Computed values

MACE-MPA-0 (machine-learned potential) run on CoNiCu2 [P2/c], 2 + 2 superlattice finished: incompressibility = 161 GPa
SevenNet-0 (machine-learned potential) run on TaNbN2 [P-3m1] finished: incompressibility = 307 GPa
MACE-MPA-0 (machine-learned potential) run on RuBiO3 [R3c] finished: incompressibility = 123 GPa
PET-OMat-S (machine-learned potential) run on CoRhCr2 [Fm-3m] finished: incompressibility = 227 GPa
PET-OMat-S (machine-learned potential) run on Ni2Ir2GeSi3 [Pm] finished: incompressibility = 179 GPa
SevenNet-0 (machine-learned potential) run on ScInGaAlO6 [R3], 1 + 1 superlattice finished: incompressibility = 164 GPa
LDA run on Zn2HgCdTe4 [P3m1], 1 + 1 superlattice finished: incompressibility = 49 GPa
PET-OMAD-S (machine-learned potential) run on AlMgAg4Sc2 [P4/nmm], 2 + 2 superlattice finished: incompressibility = 86 GPa
PBEsol run on CsCl-type FeCr, 1 + 1 superlattice finished: incompressibility = 254 GPa
MACE-MPA-0+D3(BJ) (machine-learned potential) run on GaAlAs2 [P3m1], 2 + 2 superlattice finished: incompressibility = 83 GPa
PBE run on MoTiSeS [P3m1] finished: incompressibility = 150 GPa
GFN1-xTB (tight binding) run on GaAlP2 [P-4m2], 2 + 2 superlattice finished: incompressibility = 70 GPa
PET-OMAD-S (machine-learned potential) run on NaLiZn3Te4 [F-43m], 2 + 2 superlattice finished: incompressibility = 33 GPa
PET-OMAD-S (machine-learned potential) run on Al2LaBaSi2 [P6/mmm], 2 + 2 superlattice finished: incompressibility = 50 GPa
SevenNet-l3i5 (machine-learned potential) run on Ni2CoFeB4 [Pmm2], 1 + 1 superlattice finished: incompressibility = 266 GPa
PBE run on Na2Cs2TeS [P2_1/m], 2 + 2 superlattice finished: incompressibility = 16 GPa
r²SCAN+rVV10 run on 3R-MoSSe [R3m] finished: incompressibility = 54 GPa
MACE-MPA-0 (machine-learned potential) run on InAlB2Sb4 [P-4m2], 1 + 1 superlattice (remark: doubtful: it relaxed to a cell whose proportions differ from the given one's by over 8%) finished: incompressibility = 62 GPa
PET-OMAD-S (machine-learned potential) run on VScSiGe [Pm], 1 + 1 superlattice finished: incompressibility = 127 GPa
PET-MAD-S 1.6 (machine-learned potential) run on BiAg2Ba2As [P-3m1], 2 + 2 superlattice finished: incompressibility = 41 GPa
MACE-MPA-0 (machine-learned potential) run on Ni6MoCr [Pmm2], 1 + 1 superlattice finished: incompressibility = 214 GPa
MACE-MPA-0+D3(BJ) (machine-learned potential) run on In2AgCuS4 [P-4m2], 1 + 1 superlattice finished: incompressibility = 64 GPa
PET-MAD-S 1.6 (machine-learned potential) run on ZrHfCN [P3m1], 1 + 1 superlattice finished: incompressibility = 222 GPa
PET-OMat-S (machine-learned potential) run on WMoSi2C4 [P3m1], 1 + 1 superlattice finished: incompressibility = 208 GPa